Computed values

## ZnCrHf2 in #123
r²SCAN results
local magnetic moment on Hf: -0.21 μB
local magnetic moment on Cr: 2.16 μB

## PtFe2V in #123
r²SCAN results
local magnetic moment on V: -2.03 μB
local magnetic moment on Fe: 2.69 μB
local magnetic moment on Pt: 0.08 μB

## CsCrAs2O8 in #12
r²SCAN+U results
local magnetic moment on Cr: 1.19 μB

## Mn2ZnSe4 in #227
r²SCAN results
local magnetic moment on Zn: 0.03 μB
local magnetic moment on Mn: 3.97 μB
local magnetic moment on Se: -0.09 μB